First-principles data

1. NbAl6 (C2/m, #12): GGA-PBEsol elastic-constant Debye temperature T_D 428.4 K
2. Au6CdPb (Pmm2, #25): HSE elastic-constant Debye temperature T_D 119.7 K
3. Rb2CdSnTe4 (I-42m, #121): r²SCAN elastic-constant Debye temperature T_D 140.9 K
4. RbLiCdSe2 (I-4m2, #119): LDA elastic-constant Debye temperature T_D 196.4 K
5. Lu6Se5 (C2/m, #12), on the lattice of Sc6Se5: r²SCAN elastic-constant Debye temperature T_D 256.2 K
6. Pd2BiTe (P-6m2, #187): HSE elastic-constant Debye temperature T_D 189.7 K
7. RbLiTeBr4Cl2 (C2, #5): r²SCAN elastic-constant Debye temperature T_D 125.9 K
8. Al5PAs4 (Imm2): GFN1-xTB (tight binding) elastic-constant Debye temperature T_D 345.7 K
9. Rh2NiCuAl4 (Amm2, #38), on the lattice of Co2NiCuAl4: r²SCAN elastic-constant Debye temperature T_D 545.1 K
10. CaB2O4 (Cccm): r²SCAN elastic-constant Debye temperature T_D 770.9 K
11. GaAl3P3As (R3m), on the lattice of GaAl3P3Sb: LDA elastic-constant Debye temperature T_D 464.5 K
12. CaB4O7 (Cmcm): r²SCAN elastic-constant Debye temperature T_D 975.4 K